Simulation summary

| Compound | Symmetry | System | Functional | net spin moment [μ_B/atom] |
|---|---|---|---|---|
| Co2PdAl3 | P4/mmm | (110) surface, 4.0 Å film | DFT-r2SCAN | 0.41 |
| RuNi$_{3}$Cu$_{2}$(11$\bar{2}$0) | P3m1, No. 156 | 5.1 Å thick film | DFT-HSE06 | 0.75 |
| Ca$_{3}$FeN$_{3}$(001) | Cmcm, No. 63 | 12.4 Å thick film | HISS | 0.43 |
| Np$_{2}$Pt$_{2}$In | P4/mbm, No. 127 | - | OFR2 | 1.41 |